Calculated properties

- Ba2Ag (P-3m1), (10-10) surface, 12.3 Å film: PBEsol E$_{vac}$ − E$_F$ 2.34 eV
- CaLaZnIn (#216), (110) surface, 8.0 Å film: r2SCAN+SOC E$_{vac}$ − E$_F$ 3.42 eV
- Mg$_4$Ag$_5$Zn, thin film exposing the (110) face, about 9 Å thick, with Cd for the outermost Mg: PBEsol E$_{vac}$ − E$_F$ 4.53 eV
- VNbO$_4$ (#88), (001) surface, 12.6 Å film: PBEsol E$_{vac}$ − E$_F$ 4.55 eV
- Y$_4$Ru$_2$Ag (#166), (10$\bar{1}$1) surface, 8.2 Å film: r2SCAN+SOC E$_{vac}$ − E$_F$ 2.45 eV
- VPt$_4$Pd$_2$ (#12), (110) surface, 3.5 Å film: optPBE-vdW E$_{vac}$ − E$_F$ 5.16 eV
- Pu$_2$Ni$_2$In (#127), (100) surface, 14.2 Å film: v2-sregTM (remark: not the ground state) E$_{vac}$ − E$_F$ 3.08 eV
- W$_5$Ir$_4$Ni (#123), (101) surface, 10.8 Å film: LDA E$_{vac}$ − E$_F$ 4.78 eV
- Sn5GeSe6 (C2/m), (010) surface, 6.2 Å film: PBEsol E$_{vac}$ − E$_F$ 4.28 eV
- B2 SmTl, (110) surface, 13.7 Å film: PBEsol E$_{vac}$ − E$_F$ 3.31 eV
- TaVMo (#129), (100) surface, 7.8 Å film: TM E$_{vac}$ − E$_F$ 4.00 eV
- Ba$_2$Pd$_6$GeAs (#166), (11$\bar{2}$0) surface, 10.0 Å film: PBEsol E$_{vac}$ − E$_F$ 3.98 eV